Relaxed structures from a DFT study of these cases:
- RuO4 adsorbed on Ge(100)-(2×1), with one H on each dimer atom
- the reaction Ge-H* + RuO4 → Ge-(RuO4·H)* on Ge(100)-(2×1), with one H on each dimer atom

They can include metastable forms and reference structures, such as a clean host or a free molecule. Learned potentials proposed many of the starting structures, and made any amorphous part.

A slab (Ge56H24O4Ru), relaxed in r2SCAN+rVV10 with the first 32 atoms held:
85
Lattice="11.3135 0 0 0 11.3135 0 0 0 27.5" pbc="T T F"
H 3.677 0.848 6.007
H 9.331 0.846 6
H 4.808 1.98 6.007
H 10.467 1.982 6
H 0.846 3.674 6
H 6.505 3.677 6.007
H 1.982 4.811 6
H 7.637 4.808 6.007
H 3.674 6.503 6
H 9.334 6.505 6.007
H 4.811 7.639 6
H 10.465 7.637 6.007
H 0.848 9.334 6.007
H 6.503 9.331 6
H 1.98 10.465 6.007
H 7.639 10.467 6
Ge 2.828 0 6.937
Ge 8.485 0 6.937
Ge 0 2.828 6.937
Ge 5.657 2.828 6.937
Ge 2.828 5.657 6.937
Ge 8.485 5.657 6.937
Ge 0 8.485 6.937
Ge 5.657 8.485 6.937
Ge 1.414 1.414 8.352
Ge 7.071 1.414 8.352
Ge 4.243 4.243 8.352
Ge 9.899 4.243 8.352
Ge 1.414 7.071 8.352
Ge 7.071 7.071 8.352
Ge 4.243 9.899 8.352
Ge 9.899 9.899 8.352
Ge 11.291 0.022 9.759
Ge 8.507 2.806 9.759
Ge 2.806 2.852 9.76
Ge 0.023 5.635 9.76
Ge 5.634 5.679 9.759
Ge 2.851 8.462 9.758
Ge 8.462 8.508 9.759
Ge 5.679 11.291 9.759
Ge 4.242 1.415 11.086
Ge 7.067 4.241 11.086
Ge 9.9 7.071 11.086
Ge 1.413 9.896 11.086
Ge 9.903 1.418 11.255
Ge 1.418 4.247 11.259
Ge 4.238 7.066 11.255
Ge 7.071 9.899 11.256
Ge 8.483 5.655 12.446
Ge 2.827 11.312 12.445
Ge 5.652 2.83 12.45
Ge 0.002 8.48 12.45
Ge 8.488 0.003 12.712
Ge 0.004 2.832 12.719
Ge 2.83 5.658 12.73
Ge 5.653 8.481 12.714
Ge 1.5 1.333 14.005
Ge 6.992 1.5 14
Ge 4.327 4.164 14.027
Ge 9.818 4.328 14.005
Ge 7.15 6.987 14
Ge 1.336 7.155 14.027
Ge 9.985 9.821 14
Ge 4.159 9.979 14
Ge 5.135 0.522 15.258
Ge 3.37 2.282 15.267
Ge 7.96 3.358 15.267
Ge 6.199 5.126 15.278
Ge 10.767 6.199 15.267
Ge 9.007 7.963 15.258
Ge 2.298 9.028 15.278
Ge 0.529 10.789 15.267
O 2.975 5.804 16.196
H 5.514 0.142 16.698
H 2.996 2.624 16.716
H 8.345 2.971 16.704
H 5.861 5.511 16.725
H 11.109 5.825 16.716
H 8.627 8.343 16.698
H 2.682 8.69 16.725
H 0.143 11.173 16.704
Ru 2.722 5.553 17.866
O 1.54 4.367 18.094
O 4.185 5.061 18.558
O 2.228 7.015 18.558

A slab (Ge56H24O4Ru), relaxed in r2SCAN+rVV10 with the first 32 atoms held:
85
Lattice="11.3135 0 0 0 11.3135 0 0 0 27.5" pbc="T T F"
H 3.677 0.848 6.007
H 9.331 0.846 6
H 4.808 1.98 6.007
H 10.467 1.982 6
H 0.846 3.674 6
H 6.505 3.677 6.007
H 1.982 4.811 6
H 7.637 4.808 6.007
H 3.674 6.503 6
H 9.334 6.505 6.007
H 4.811 7.639 6
H 10.465 7.637 6.007
H 0.848 9.334 6.007
H 6.503 9.331 6
H 1.98 10.465 6.007
H 7.639 10.467 6
Ge 2.828 0 6.937
Ge 8.485 0 6.937
Ge 0 2.828 6.937
Ge 5.657 2.828 6.937
Ge 2.828 5.657 6.937
Ge 8.485 5.657 6.937
Ge 0 8.485 6.937
Ge 5.657 8.485 6.937
Ge 1.414 1.414 8.352
Ge 7.071 1.414 8.352
Ge 4.243 4.243 8.352
Ge 9.899 4.243 8.352
Ge 1.414 7.071 8.352
Ge 7.071 7.071 8.352
Ge 4.243 9.899 8.352
Ge 9.899 9.899 8.352
Ge 11.288 0.025 9.761
Ge 2.831 2.84 9.757
Ge 8.513 2.801 9.763
Ge 0.004 5.641 9.755
Ge 5.63 5.683 9.761
Ge 2.846 8.467 9.756
Ge 8.474 8.482 9.757
Ge 5.673 11.311 9.755
Ge 4.275 1.438 11.131
Ge 7.07 4.243 11.082
Ge 9.876 7.038 11.131
Ge 1.412 9.902 11.085
Ge 1.411 4.235 11.198
Ge 7.078 9.902 11.195
Ge 9.902 1.412 11.269
Ge 4.234 7.078 11.252
Ge 2.83 0.01 12.446
Ge 11.304 8.484 12.446
Ge 5.703 2.87 12.518
Ge 8.444 5.609 12.517
Ge 0.032 2.851 12.689
Ge 2.774 5.659 12.666
Ge 5.653 8.541 12.663
Ge 8.463 11.28 12.685
Ge 1.499 1.337 14
Ge 7.009 1.448 14.027
Ge 4.233 4.175 13.978
Ge 9.863 4.305 14.031
Ge 7.14 7.085 13.97
Ge 1.317 7.152 13.998
Ge 9.978 9.817 13.999
Ge 4.163 9.999 13.998
Ge 2.306 9.01 15.247
Ge 5.12 0.536 15.292
Ge 3.349 2.297 15.286
Ge 8.719 2.591 15.343
Ge 5.711 5.61 15.272
Ge 10.778 6.196 15.289
Ge 9.016 7.965 15.281
Ge 0.538 10.778 15.253
H 9.811 1.507 15.559
O 6.939 4.407 15.904
H 5.074 6.244 16.527
H 5.486 0.146 16.731
H 2.965 2.693 16.718
H 11.162 5.833 16.731
H 8.617 8.342 16.715
H 2.691 8.624 16.685
H 0.174 11.14 16.701
O 8.398 2.833 17.129
Ru 7.113 4.037 17.729
O 5.754 3.199 18.254
O 7.849 5.343 18.486

A slab (Ge56H24O4Ru), relaxed in r2SCAN+rVV10 with the first 32 atoms held:
85
Lattice="11.3135 0 0 0 11.3135 0 0 0 27.5" pbc="T T F"
H 3.677 0.848 6.007
H 9.331 0.846 6
H 4.808 1.98 6.007
H 10.467 1.982 6
H 0.846 3.674 6
H 6.505 3.677 6.007
H 1.982 4.811 6
H 7.637 4.808 6.007
H 3.674 6.503 6
H 9.334 6.505 6.007
H 4.811 7.639 6
H 10.465 7.637 6.007
H 0.848 9.334 6.007
H 6.503 9.331 6
H 1.98 10.465 6.007
H 7.639 10.467 6
Ge 2.828 0 6.937
Ge 8.485 0 6.937
Ge 0 2.828 6.937
Ge 5.657 2.828 6.937
Ge 2.828 5.657 6.937
Ge 8.485 5.657 6.937
Ge 0 8.485 6.937
Ge 5.657 8.485 6.937
Ge 1.414 1.414 8.352
Ge 7.071 1.414 8.352
Ge 4.243 4.243 8.352
Ge 9.899 4.243 8.352
Ge 1.414 7.071 8.352
Ge 7.071 7.071 8.352
Ge 4.243 9.899 8.352
Ge 9.899 9.899 8.352
Ge 11.291 0.022 9.759
Ge 8.508 2.806 9.759
Ge 2.806 2.852 9.758
Ge 0.023 5.634 9.758
Ge 5.634 5.679 9.76
Ge 2.85 8.462 9.76
Ge 8.463 8.507 9.759
Ge 5.679 11.292 9.759
Ge 4.244 1.418 11.085
Ge 7.071 4.243 11.086
Ge 9.903 7.072 11.084
Ge 1.415 9.899 11.087
Ge 9.9 1.415 11.256
Ge 1.42 4.248 11.255
Ge 4.239 7.067 11.259
Ge 7.067 9.895 11.254
Ge 2.83 0.003 12.445
Ge 5.655 2.833 12.45
Ge 8.488 5.658 12.444
Ge 0.004 8.483 12.45
Ge 0.005 2.834 12.713
Ge 2.828 5.656 12.731
Ge 5.653 8.481 12.719
Ge 8.482 11.31 12.71
Ge 1.499 1.337 14.001
Ge 6.986 1.491 13.999
Ge 4.321 4.158 14.028
Ge 9.822 4.328 13.999
Ge 7.153 6.985 14.003
Ge 1.33 7.15 14.028
Ge 9.976 9.814 13.998
Ge 4.157 9.982 14.004
Ge 5.128 0.524 15.267
Ge 3.361 2.285 15.281
Ge 7.966 3.348 15.254
Ge 6.209 5.112 15.262
Ge 10.771 6.188 15.28
Ge 9.009 7.956 15.266
Ge 2.284 9.037 15.262
Ge 0.519 10.794 15.255
O 2.674 5.494 16.182
H 5.516 0.138 16.703
H 2.977 2.626 16.727
H 8.344 2.969 16.695
H 5.873 5.481 16.714
H 11.108 5.802 16.726
H 8.623 8.343 16.702
H 2.653 8.702 16.713
H 0.141 11.17 16.696
Ru 2.978 5.81 17.833
O 4.164 7.007 17.976
O 3.5 4.379 18.566
O 1.538 6.324 18.554

A slab (Ge56H24O4Ru), relaxed in r2SCAN+rVV10 with the first 32 atoms held:
85
Lattice="11.3135 0 0 0 11.3135 0 0 0 27.5" pbc="T T F"
H 3.677 0.848 6.007
H 9.331 0.846 6
H 4.808 1.98 6.007
H 10.467 1.982 6
H 0.846 3.674 6
H 6.505 3.677 6.007
H 1.982 4.811 6
H 7.637 4.808 6.007
H 3.674 6.503 6
H 9.334 6.505 6.007
H 4.811 7.639 6
H 10.465 7.637 6.007
H 0.848 9.334 6.007
H 6.503 9.331 6
H 1.98 10.465 6.007
H 7.639 10.467 6
Ge 2.828 0 6.937
Ge 8.485 0 6.937
Ge 0 2.828 6.937
Ge 5.657 2.828 6.937
Ge 2.828 5.657 6.937
Ge 8.485 5.657 6.937
Ge 0 8.485 6.937
Ge 5.657 8.485 6.937
Ge 1.414 1.414 8.352
Ge 7.071 1.414 8.352
Ge 4.243 4.243 8.352
Ge 9.899 4.243 8.352
Ge 1.414 7.071 8.352
Ge 7.071 7.071 8.352
Ge 4.243 9.899 8.352
Ge 9.899 9.899 8.352
Ge 11.288 0.025 9.761
Ge 2.831 2.84 9.757
Ge 8.513 2.801 9.763
Ge 0.004 5.641 9.755
Ge 5.63 5.683 9.761
Ge 2.846 8.467 9.756
Ge 8.474 8.482 9.757
Ge 5.673 11.311 9.755
Ge 4.275 1.438 11.131
Ge 7.07 4.243 11.082
Ge 9.876 7.038 11.131
Ge 1.412 9.902 11.084
Ge 1.411 4.235 11.198
Ge 7.078 9.902 11.196
Ge 9.902 1.412 11.269
Ge 4.234 7.079 11.252
Ge 2.83 0.01 12.446
Ge 11.304 8.484 12.446
Ge 5.703 2.87 12.517
Ge 8.444 5.609 12.517
Ge 0.032 2.851 12.689
Ge 2.775 5.659 12.666
Ge 5.653 8.541 12.663
Ge 8.463 11.28 12.685
Ge 1.499 1.337 14
Ge 7.008 1.448 14.026
Ge 4.233 4.174 13.977
Ge 9.863 4.305 14.032
Ge 7.14 7.084 13.971
Ge 1.316 7.152 13.998
Ge 9.978 9.817 13.999
Ge 4.163 9.999 13.999
Ge 2.305 9.01 15.247
Ge 5.12 0.535 15.291
Ge 3.35 2.297 15.286
Ge 8.718 2.591 15.342
Ge 5.711 5.609 15.272
Ge 10.778 6.196 15.29
Ge 9.016 7.966 15.281
Ge 0.537 10.778 15.253
H 9.809 1.506 15.558
O 6.937 4.404 15.904
H 5.075 6.243 16.527
H 5.486 0.146 16.73
H 2.967 2.693 16.718
H 11.163 5.833 16.731
H 8.617 8.343 16.715
H 2.69 8.624 16.685
H 0.174 11.14 16.7
O 8.407 2.841 17.129
Ru 7.135 4.057 17.731
O 5.778 3.234 18.285
O 7.889 5.368 18.462

A slab (Ge56H24O4Ru), relaxed in r2SCAN+rVV10 with the first 32 atoms held:
85
Lattice="11.3135 0 0 0 11.3135 0 0 0 27.5" pbc="T T F"
H 3.677 0.848 6.007
H 9.331 0.846 6
H 4.808 1.98 6.007
H 10.467 1.982 6
H 0.846 3.674 6
H 6.505 3.677 6.007
H 1.982 4.811 6
H 7.637 4.808 6.007
H 3.674 6.503 6
H 9.334 6.505 6.007
H 4.811 7.639 6
H 10.465 7.637 6.007
H 0.848 9.334 6.007
H 6.503 9.331 6
H 1.98 10.465 6.007
H 7.639 10.467 6
Ge 2.828 0 6.937
Ge 8.485 0 6.937
Ge 0 2.828 6.937
Ge 5.657 2.828 6.937
Ge 2.828 5.657 6.937
Ge 8.485 5.657 6.937
Ge 0 8.485 6.937
Ge 5.657 8.485 6.937
Ge 1.414 1.414 8.352
Ge 7.071 1.414 8.352
Ge 4.243 4.243 8.352
Ge 9.899 4.243 8.352
Ge 1.414 7.071 8.352
Ge 7.071 7.071 8.352
Ge 4.243 9.899 8.352
Ge 9.899 9.899 8.352
Ge 11.293 0.023 9.76
Ge 8.508 2.808 9.76
Ge 2.807 2.854 9.764
Ge 0.026 5.635 9.764
Ge 5.631 5.678 9.764
Ge 2.85 8.459 9.764
Ge 8.462 8.506 9.761
Ge 5.677 11.29 9.76
Ge 4.242 1.414 11.084
Ge 7.071 4.243 11.084
Ge 9.899 7.071 11.084
Ge 1.414 9.899 11.084
Ge 9.909 1.424 11.251
Ge 1.43 4.258 11.264
Ge 4.227 7.056 11.264
Ge 7.061 9.889 11.251
Ge 2.828 0 12.449
Ge 5.662 2.823 12.45
Ge 8.485 5.657 12.449
Ge 11.308 8.491 12.45
Ge 8.485 0 12.69
Ge 0.017 2.845 12.72
Ge 5.639 8.468 12.72
Ge 2.828 5.657 12.776
Ge 1.507 1.347 14.002
Ge 7.005 1.48 13.982
Ge 4.348 4.137 14.039
Ge 9.832 4.335 14.003
Ge 7.138 6.978 14.003
Ge 1.308 7.177 14.039
Ge 9.965 9.833 13.982
Ge 4.15 9.967 14.003
Ge 5.158 0.496 15.247
Ge 7.989 3.327 15.247
Ge 8.98 7.986 15.247
Ge 0.498 10.818 15.246
Ge 3.391 2.248 15.285
Ge 6.237 5.093 15.285
Ge 10.733 6.22 15.285
Ge 2.264 9.066 15.285
O 1.854 4.684 16.167
O 3.806 6.636 16.172
H 5.551 0.109 16.681
H 8.375 2.934 16.682
H 8.594 8.38 16.681
H 0.105 11.204 16.681
H 3.06 2.517 16.759
H 5.968 5.424 16.759
H 11.002 5.89 16.759
H 2.594 8.798 16.76
Ru 2.829 5.659 17.176
O 3.827 4.658 18.111
O 1.829 6.655 18.113

A slab (Ge56H24O4Ru), relaxed in r2SCAN+rVV10 with the first 32 atoms held:
85
Lattice="11.3135 0 0 0 11.3135 0 0 0 27.5" pbc="T T F"
H 3.677 0.848 6.007
H 9.331 0.846 6
H 4.808 1.98 6.007
H 10.467 1.982 6
H 0.846 3.674 6
H 6.505 3.677 6.007
H 1.982 4.811 6
H 7.637 4.808 6.007
H 3.674 6.503 6
H 9.334 6.505 6.007
H 4.811 7.639 6
H 10.465 7.637 6.007
H 0.848 9.334 6.007
H 6.503 9.331 6
H 1.98 10.465 6.007
H 7.639 10.467 6
Ge 2.828 0 6.937
Ge 8.485 0 6.937
Ge 0 2.828 6.937
Ge 5.657 2.828 6.937
Ge 2.828 5.657 6.937
Ge 8.485 5.657 6.937
Ge 0 8.485 6.937
Ge 5.657 8.485 6.937
Ge 1.414 1.414 8.352
Ge 7.071 1.414 8.352
Ge 4.243 4.243 8.352
Ge 9.899 4.243 8.352
Ge 1.414 7.071 8.352
Ge 7.071 7.071 8.352
Ge 4.243 9.899 8.352
Ge 9.899 9.899 8.352
Ge 11.293 0.023 9.76
Ge 8.508 2.808 9.76
Ge 2.807 2.855 9.764
Ge 0.026 5.635 9.764
Ge 5.631 5.679 9.764
Ge 2.85 8.459 9.764
Ge 8.462 8.506 9.761
Ge 5.677 11.29 9.76
Ge 4.242 1.414 11.084
Ge 7.071 4.243 11.084
Ge 9.899 7.071 11.084
Ge 1.414 9.899 11.084
Ge 9.909 1.424 11.251
Ge 1.429 4.258 11.264
Ge 4.227 7.056 11.264
Ge 7.061 9.889 11.251
Ge 2.828 0 12.449
Ge 5.662 2.823 12.45
Ge 8.485 5.657 12.449
Ge 11.308 8.491 12.45
Ge 8.485 0 12.69
Ge 0.017 2.845 12.719
Ge 5.64 8.468 12.719
Ge 2.828 5.657 12.775
Ge 1.507 1.347 14.003
Ge 7.005 1.48 13.982
Ge 4.348 4.137 14.039
Ge 9.832 4.335 14.003
Ge 7.139 6.978 14.003
Ge 1.308 7.177 14.039
Ge 9.965 9.833 13.982
Ge 4.15 9.967 14.002
Ge 5.158 0.495 15.246
Ge 7.989 3.327 15.247
Ge 8.981 7.987 15.246
Ge 0.499 10.818 15.246
Ge 3.392 2.248 15.285
Ge 6.237 5.093 15.285
Ge 10.733 6.22 15.285
Ge 2.265 9.066 15.284
O 1.851 4.68 16.174
O 3.804 6.632 16.167
H 5.551 0.109 16.681
H 8.375 2.933 16.681
H 8.594 8.38 16.681
H 0.105 11.204 16.681
H 3.062 2.517 16.759
H 5.968 5.424 16.759
H 11.001 5.89 16.759
H 2.596 8.797 16.759
Ru 2.826 5.661 17.176
O 3.824 4.667 18.118
O 1.828 6.664 18.108

A slab (Ge56H24O4Ru), relaxed in r2SCAN+rVV10 with the first 32 atoms held:
85
Lattice="11.3135 0 0 0 11.3135 0 0 0 27.5" pbc="T T F"
H 3.677 0.848 6.007
H 9.331 0.846 6
H 4.808 1.98 6.007
H 10.467 1.982 6
H 0.846 3.674 6
H 6.505 3.677 6.007
H 1.982 4.811 6
H 7.637 4.808 6.007
H 3.674 6.503 6
H 9.334 6.505 6.007
H 4.811 7.639 6
H 10.465 7.637 6.007
H 0.848 9.334 6.007
H 6.503 9.331 6
H 1.98 10.465 6.007
H 7.639 10.467 6
Ge 2.828 0 6.937
Ge 8.485 0 6.937
Ge 0 2.828 6.937
Ge 5.657 2.828 6.937
Ge 2.828 5.657 6.937
Ge 8.485 5.657 6.937
Ge 0 8.485 6.937
Ge 5.657 8.485 6.937
Ge 1.414 1.414 8.352
Ge 7.071 1.414 8.352
Ge 4.243 4.243 8.352
Ge 9.899 4.243 8.352
Ge 1.414 7.071 8.352
Ge 7.071 7.071 8.352
Ge 4.243 9.899 8.352
Ge 9.899 9.899 8.352
Ge 11.289 0.024 9.761
Ge 2.807 2.845 9.76
Ge 8.51 2.804 9.759
Ge 0.02 5.636 9.756
Ge 5.636 5.678 9.756
Ge 2.847 8.467 9.757
Ge 8.469 8.507 9.76
Ge 5.678 11.293 9.756
Ge 4.241 1.406 11.094
Ge 7.073 4.24 11.079
Ge 9.907 7.072 11.094
Ge 1.411 9.902 11.088
Ge 1.405 4.237 11.245
Ge 4.24 7.073 11.243
Ge 7.077 9.909 11.245
Ge 9.898 1.415 11.264
Ge 5.659 2.83 12.444
Ge 8.484 5.654 12.444
Ge 0.006 8.492 12.464
Ge 2.822 11.307 12.465
Ge 8.479 0.006 12.728
Ge 11.308 2.834 12.728
Ge 2.821 5.651 12.688
Ge 5.663 8.494 12.687
Ge 1.498 1.342 14.019
Ge 6.978 1.507 14.017
Ge 4.298 4.157 13.985
Ge 9.807 4.335 14.018
Ge 7.156 7.016 13.985
Ge 1.332 7.115 14.012
Ge 9.971 9.816 14.019
Ge 4.2 9.98 14.014
Ge 6.17 5.144 15.196
Ge 2.261 9.052 15.242
Ge 5.123 0.538 15.284
Ge 3.362 2.307 15.279
Ge 7.946 3.368 15.294
Ge 10.775 6.191 15.284
Ge 9.006 7.952 15.279
Ge 0.49 10.823 15.296
O 5.326 8.15 15.93
O 3.156 5.972 15.956
H 5.632 5.684 16.619
H 5.508 0.156 16.72
H 2.984 2.707 16.713
H 8.307 3.006 16.743
H 11.158 5.807 16.72
Ru 4.146 7.164 16.677
H 8.606 8.33 16.712
H 0.127 11.185 16.744
O 2.806 8.507 16.879
O 4.199 7.133 18.55
H 3.545 7.788 18.847

A slab (Ge56H24O4Ru), relaxed in r2SCAN+rVV10 with the first 32 atoms held:
85
Lattice="11.3135 0 0 0 11.3135 0 0 0 27.5" pbc="T T F"
H 3.677 0.849 6.007
H 9.331 0.846 6
H 4.808 1.98 6.007
H 10.467 1.982 6
H 0.846 3.674 6
H 6.505 3.677 6.007
H 1.982 4.811 6
H 7.637 4.808 6.007
H 3.674 6.503 6
H 9.334 6.505 6.007
H 4.811 7.639 6
H 10.465 7.637 6.007
H 0.849 9.334 6.007
H 6.503 9.331 6
H 1.98 10.465 6.007
H 7.639 10.467 6
Ge 2.828 0 6.937
Ge 8.485 0 6.937
Ge 0 2.828 6.937
Ge 5.657 2.828 6.937
Ge 2.828 5.657 6.937
Ge 8.485 5.657 6.937
Ge 0 8.485 6.937
Ge 5.657 8.485 6.937
Ge 1.414 1.414 8.352
Ge 7.071 1.414 8.352
Ge 4.243 4.243 8.352
Ge 9.899 4.243 8.352
Ge 1.414 7.071 8.352
Ge 7.071 7.071 8.352
Ge 4.243 9.899 8.352
Ge 9.899 9.899 8.352
Ge 11.29 0.022 9.76
Ge 8.507 2.805 9.76
Ge 2.806 2.851 9.759
Ge 0.022 5.635 9.759
Ge 5.634 5.68 9.759
Ge 2.851 8.463 9.759
Ge 8.463 8.508 9.758
Ge 5.68 11.291 9.758
Ge 4.246 1.416 11.085
Ge 7.071 4.242 11.085
Ge 9.901 7.075 11.085
Ge 1.414 9.9 11.086
Ge 9.896 1.41 11.258
Ge 1.41 4.239 11.254
Ge 4.242 7.071 11.255
Ge 7.076 9.904 11.254
Ge 2.831 0.002 12.445
Ge 5.661 2.827 12.449
Ge 8.487 5.658 12.444
Ge 11.311 8.49 12.45
Ge 8.484 -0.001 12.729
Ge 11.31 2.824 12.719
Ge 2.825 5.654 12.711
Ge 5.661 8.49 12.713
Ge 1.497 1.328 14.005
Ge 6.987 1.494 14.026
Ge 4.321 4.157 13.999
Ge 9.814 4.324 14.005
Ge 7.156 6.993 13.997
Ge 1.329 7.149 14
Ge 9.978 9.816 14.028
Ge 4.165 9.984 14
Ge 5.116 0.531 15.278
Ge 3.355 2.299 15.267
Ge 7.942 3.377 15.265
Ge 6.178 5.137 15.255
Ge 10.784 6.182 15.267
Ge 9.015 7.942 15.277
Ge 2.308 9.006 15.257
Ge 0.549 10.771 15.265
O 8.357 11.186 16.184
H 5.457 0.146 16.724
H 2.97 2.686 16.704
H 8.312 3.038 16.715
H 5.8 5.517 16.696
H 11.17 5.798 16.704
H 8.626 8.278 16.723
H 2.687 8.628 16.697
H 0.209 11.144 16.715
Ru 8.629 0.12 17.852
O 9.785 1.335 18.069
O 9.174 9.982 18.527
O 7.166 0.568 18.573

A slab (Ge56H24O4Ru), relaxed in r2SCAN+rVV10 with the first 32 atoms held:
85
Lattice="11.3135 0 0 0 11.3135 0 0 0 27.5" pbc="T T F"
H 3.677 0.848 6.007
H 9.331 0.846 6
H 4.808 1.98 6.007
H 10.467 1.982 6
H 0.846 3.674 6
H 6.505 3.677 6.007
H 1.982 4.811 6
H 7.637 4.808 6.007
H 3.674 6.503 6
H 9.334 6.505 6.007
H 4.811 7.639 6
H 10.465 7.637 6.007
H 0.848 9.334 6.007
H 6.503 9.331 6
H 1.98 10.465 6.007
H 7.639 10.467 6
Ge 2.828 0 6.937
Ge 8.485 0 6.937
Ge 0 2.828 6.937
Ge 5.657 2.828 6.937
Ge 2.828 5.657 6.937
Ge 8.485 5.657 6.937
Ge 0 8.485 6.937
Ge 5.657 8.485 6.937
Ge 1.414 1.414 8.352
Ge 7.071 1.414 8.352
Ge 4.243 4.243 8.352
Ge 9.899 4.243 8.352
Ge 1.414 7.071 8.352
Ge 7.071 7.071 8.352
Ge 4.243 9.899 8.352
Ge 9.899 9.899 8.352
Ge 11.292 0.021 9.761
Ge 8.512 2.803 9.757
Ge 2.806 2.853 9.759
Ge 0.019 5.636 9.756
Ge 5.634 5.68 9.76
Ge 2.849 8.465 9.759
Ge 8.462 8.506 9.759
Ge 5.678 11.293 9.753
Ge 4.24 1.41 11.082
Ge 7.075 4.24 11.08
Ge 9.9 7.074 11.088
Ge 1.414 9.897 11.09
Ge 7.064 9.9 11.246
Ge 9.901 1.413 11.258
Ge 1.416 4.252 11.251
Ge 4.243 7.076 11.254
Ge 5.67 2.815 12.439
Ge 8.49 5.646 12.447
Ge 0.006 8.477 12.456
Ge 2.834 11.307 12.452
Ge 0.009 2.834 12.708
Ge 2.822 5.671 12.715
Ge 5.65 8.496 12.714
Ge 8.485 11.3 12.707
Ge 1.496 1.335 13.994
Ge 6.989 1.473 14.003
Ge 4.311 4.147 13.974
Ge 9.836 4.327 14.006
Ge 7.163 7.021 13.995
Ge 1.336 7.157 14.032
Ge 9.977 9.811 14.001
Ge 4.155 9.974 14.031
Ge 6.245 5.077 15.189
Ge 5.129 0.522 15.279
Ge 3.364 2.287 15.257
Ge 8.002 3.305 15.262
Ge 10.787 6.187 15.284
Ge 9.022 7.953 15.277
Ge 2.27 9.041 15.278
Ge 0.511 10.802 15.255
O 5.466 8.256 16.202
H 3.746 5.197 16.52
O 3.459 6.125 16.608
H 5.505 0.166 16.724
H 2.987 2.703 16.692
H 8.338 2.969 16.721
H 11.159 5.799 16.722
H 8.633 8.333 16.713
H 2.626 8.711 16.739
H 0.128 11.191 16.692
O 6.016 5.618 16.915
Ru 4.911 7.094 17.31
O 4.699 7.273 18.96

A slab (Ge56H24O4Ru), relaxed in r2SCAN+rVV10 with the first 32 atoms held:
85
Lattice="11.3135 0 0 0 11.3135 0 0 0 27.5" pbc="T T F"
H 3.677 0.848 6.007
H 9.331 0.846 6
H 4.808 1.98 6.007
H 10.467 1.982 6
H 0.846 3.674 6
H 6.505 3.677 6.007
H 1.982 4.811 6
H 7.637 4.808 6.007
H 3.674 6.503 6
H 9.334 6.505 6.007
H 4.811 7.639 6
H 10.465 7.637 6.007
H 0.848 9.334 6.007
H 6.503 9.331 6
H 1.98 10.465 6.007
H 7.639 10.467 6
Ge 2.828 0 6.937
Ge 8.485 0 6.937
Ge 0 2.828 6.937
Ge 5.657 2.828 6.937
Ge 2.828 5.657 6.937
Ge 8.485 5.657 6.937
Ge 0 8.485 6.937
Ge 5.657 8.485 6.937
Ge 1.414 1.414 8.352
Ge 7.071 1.414 8.352
Ge 4.243 4.243 8.352
Ge 9.899 4.243 8.352
Ge 1.414 7.071 8.352
Ge 7.071 7.071 8.352
Ge 4.243 9.899 8.352
Ge 9.899 9.899 8.352
Ge 11.292 0.021 9.76
Ge 8.51 2.805 9.758
Ge 2.806 2.851 9.759
Ge 0.017 5.636 9.756
Ge 5.635 5.68 9.759
Ge 2.852 8.464 9.757
Ge 8.461 8.508 9.761
Ge 5.679 11.29 9.754
Ge 4.239 1.405 11.08
Ge 7.074 4.243 11.082
Ge 9.898 7.07 11.087
Ge 1.419 9.901 11.084
Ge 1.405 4.242 11.249
Ge 9.899 1.414 11.257
Ge 4.247 7.076 11.255
Ge 7.068 9.903 11.254
Ge 5.668 2.811 12.432
Ge 0.008 8.483 12.441
Ge 8.485 5.653 12.454
Ge 2.835 11.306 12.454
Ge 0.001 2.826 12.72
Ge 2.816 5.665 12.699
Ge 5.65 8.501 12.719
Ge 8.485 11.312 12.716
Ge 1.498 1.326 14.004
Ge 6.985 1.488 14.015
Ge 4.29 4.132 13.955
Ge 9.821 4.327 14.016
Ge 7.167 7.027 14.003
Ge 1.336 7.158 14.008
Ge 9.993 9.82 13.99
Ge 4.159 9.98 14.028
Ge 6.176 5.108 15.169
Ge 5.125 0.526 15.283
Ge 3.36 2.291 15.265
Ge 7.966 3.343 15.278
Ge 10.79 6.19 15.27
Ge 9.042 7.967 15.265
Ge 2.3 9.012 15.284
Ge 0.534 10.777 15.264
O 5.565 8.406 16.568
H 5.503 0.166 16.726
H 2.978 2.705 16.695
H 8.303 3 16.737
H 11.167 5.815 16.712
H 8.678 8.369 16.7
H 2.658 8.628 16.726
H 0.138 11.162 16.699
O 5.442 5.531 16.786
Ru 5.881 7.14 17.645
H 4.024 5.9 18.299
O 7.274 6.941 18.555
O 4.357 6.746 18.65
